First-principles data

## Mg4HgS5 (space group C2/m)
r²SCAN+rVV10 results
average volume per atom: 19 A^3/atom